SevenNet-0 (machine-learned potential) run on AgAlMo3Nb3 (R3, rhombohedral), neutral Ag-on-Mo antisite, 32-atom simulation cell, with respect to the elemental phases finished: ΔEf = 1.18 eV
BEEF-vdW run on AsHfSbZr (P6_3mc, hexagonal), neutral Sb-on-As antisite, 32-atom simulation cell, with respect to the elemental phases (remark: doubtful: it includes the strain energy of another functional's geometry) finished: ΔEf = 1.58 eV
DFT (LDA) run on Co2La3Sn7 (P2/m, monoclinic), neutral Sn vacancy (site 1 of 4), 24-atom simulation cell, with respect to the elemental phases (remark: doubtful: it includes the strain energy of another functional's geometry) finished: ΔEf = 1.47 eV
DFT-PBEsol run on AgAlAuY (F-43m, cubic), neutral Ag-on-Al antisite, 32-atom simulation cell, with respect to the elemental phases finished: ΔEf = 0.60 eV
DFT-PBEsol run on CoNi2Pt2 (I4mm, tetragonal), neutral Pt vacancy (next to 4 Co, 4 Ni and 4 Pt), 25-atom simulation cell, with respect to the elemental phases finished: ΔEf = 2.01 eV
r2SCAN+D4 run on Al3PSb2 (Pm, monoclinic), neutral O interstitial, 48-atom simulation cell, with respect to the elemental phases (remark: doubtful: it includes the strain energy of another functional's geometry) finished: ΔEf = -2.89 eV
PBEsol+D3(BJ) run on hexagonal LaH3O3 (P63/m), neutral O vacancy, 28-atom cell, from the pure elements (remark: doubtful: it includes the strain energy of another functional's geometry) finished: ΔEf = 4.19 eV
optB86b-vdW run on BiCuPd14 (Amm2, orthorhombic), neutral Pd vacancy (site 3 of 7), 32-atom simulation cell, with respect to the elemental phases (remark: doubtful: it includes the strain energy of another functional's geometry) finished: ΔEf = 1.16 eV
DFT-r2SCAN run on LiSr2AgO4 (P4/mmm), neutral Li vacancy, 32-atom cell, from the pure elements finished: ΔEf = 4.14 eV
N12 run on CsRbNa2S2 (P4mm), neutral Na vacancy, 48-atom cell, from the pure elements (remark: doubtful: it includes the strain energy of another functional's geometry) finished: ΔEf = 2.45 eV
DFT (LDA) run on BaO4Y2 (Cmcm, orthorhombic), neutral O vacancy (next to 3 Y), 28-atom simulation cell, with respect to the elemental phases (remark: doubtful: it includes the strain energy of another functional's geometry) finished: ΔEf = 7.39 eV
SG4 run on InB5N4As2 (Cm), neutral B vacancy (site 3 of 5), 36-atom cell, from the pure elements (remark: doubtful: it includes the strain energy of another functional's geometry) finished: ΔEf = -0.72 eV
DFT-r2SCAN run on C3Hf2OZr2 (R-3m, rhombohedral), neutral C vacancy (next to 6 Hf), 32-atom simulation cell, with respect to the elemental phases finished: ΔEf = 1.73 eV
DFT-r2SCAN run on Al4InSb5 (I-4m2, tetragonal), neutral Sb vacancy (site 3 of 3), 30-atom simulation cell, with respect to the elemental phases finished: ΔEf = 3.98 eV
DFT-r2SCAN run on Cd4S6SeZn3 (R3m, rhombohedral), neutral Cd vacancy (site 1 of 4), 42-atom simulation cell, with respect to the elemental phases finished: ΔEf = 4.28 eV
DFT-r2SCAN run on Ca2PtPd3Al4 (P-4m2), neutral Al vacancy (site 3 of 3), 30-atom cell, from the pure elements finished: ΔEf = 1.76 eV
DFT-HSE06 run on MgPb2Se4Sn (P-1, triclinic), neutral Pb vacancy, 32-atom simulation cell, with respect to the elemental phases finished: ΔEf = 1.38 eV
DFT-PBEsol run on AlLaPt4Zn2 (R-3m, rhombohedral), neutral Pt-on-La antisite, 32-atom simulation cell, with respect to the elemental phases finished: ΔEf = 3.96 eV
rev-vdW-DF2 run on Ga2Pd9Ta (P4/mmm, tetragonal), neutral Pd-on-Ta antisite, 48-atom simulation cell, with respect to the elemental phases (remark: doubtful: it includes the strain energy of another functional's geometry) finished: ΔEf = 2.61 eV
r2SCAN+rVV10 run on Ag2FePd9 (P4/mmm, tetragonal), neutral Pd-on-Ag antisite, 24-atom simulation cell, with respect to the elemental phases (remark: doubtful: it includes the strain energy of another functional's geometry) finished: ΔEf = 0.01 eV
PET-OMAD-S (machine-learned potential) run on Ge2Si9C (Cm), neutral Si vacancy (site 2 of 5), 48-atom cell, from the pure elements finished: ΔEf = 1.98 eV
DFT-PBEsol run on Ga5As4Sb (I-4m2), neutral Cu interstitial, 30-atom cell, from the pure elements finished: ΔEf = 1.68 eV
DFT-r2SCAN run on Co5Fe2Ni5 (C2/m, monoclinic), neutral H interstitial, 36-atom simulation cell, with respect to the elemental phases finished: ΔEf = 0.23 eV
DFT-r2SCAN run on LaSiZn3 (I4mm, tetragonal), neutral La-on-Zn antisite (4-fold site), 25-atom simulation cell, with respect to the elemental phases finished: ΔEf = 2.19 eV
DFT-PBEsol run on Ag3LaZn2 (P6/mmm, hexagonal), neutral Ag-on-Zn antisite, 36-atom simulation cell, with respect to the elemental phases finished: ΔEf = 0.35 eV
DFT-HSE06 run on BiFeO4 (I4_1md, tetragonal), neutral Bi-on-Fe antisite, 36-atom simulation cell, with respect to the elemental phases (remark: doubtful: it includes the strain energy of another functional's geometry) finished: ΔEf = 5.45 eV
DFT-r2SCAN run on Co2Fe5Mn (I4/mmm, tetragonal), neutral B interstitial, 32-atom simulation cell, with respect to the elemental phases finished: ΔEf = 1.00 eV
WC run on Ag2CuS4Ti (I-42m, tetragonal), neutral Ti vacancy, 40-atom simulation cell, with respect to the elemental phases (remark: doubtful: it includes the strain energy of another functional's geometry) finished: ΔEf = 6.54 eV
DFT-r2SCAN run on Ti5Mo3 (Pmm2), neutral B interstitial, 32-atom cell, Mo-rich finished: ΔEf = -0.20 eV
DFT-HSE06 run on BaGa2Se2Te2 (Cccm), neutral Te vacancy, 42-atom cell, from the pure elements (remark: doubtful: it includes the strain energy of another functional's geometry) finished: ΔEf = 2.43 eV
DFT-r2SCAN run on Ge4O9Sn (C2, monoclinic), neutral Ge interstitial, 28-atom simulation cell, with respect to the elemental phases finished: ΔEf = 1.65 eV
DFT-r2SCAN run on C5GeSi4Sn2 (P2, monoclinic), neutral C vacancy (site 1 of 3), 24-atom simulation cell, with respect to the elemental phases finished: ΔEf = -0.97 eV